We ran r2SCAN+U on CuP3O9 (P212121) and found that its volume per atom is 11.7 Å3/atom.
We ran r2SCAN+U with independent particles and r2SCAN+U's gap on Na₃Cu₂FeO₆ (C2/m) and found that its spread in the absorption edge across light polarizations is 0.33 eV, its IPA optical dielectric constant is 6.78, its abs. coeff. (589 nm) is 24.85 per μm and its theoretical maximum solar cell efficiency for a film 30 nm thick is 7.5 %.